SnPt₃S₈ (P-3m1) / rVV10 / energy of formation: -0.49 eV/atom
BaCaZn (I4mm) / PBEsol / energy of formation: -0.12 eV/atom
Ti12Al6CN5 (P-31m) / r2SCAN / energy of formation: -1.23 eV/atom
BaMg5Ga2 (Immm) / LDA (remark: doubtful: it includes the strain energy of another functional's geometry) / energy of formation: -0.24 eV/atom
CsRbTlSb (Imm2) / r2SCAN / energy of formation: -0.45 eV/atom
Ca₂Cu₃AlGe₄ (P-4m2) / PBEsol / energy of formation: -0.42 eV/atom
Cs₄RbCuSb₂ (R-3m) / PET-OMat-S (machine-learned potential) / energy of formation: -0.33 eV/atom
Mo2AsP2 (Cm) / PBEsol / energy of formation: -0.47 eV/atom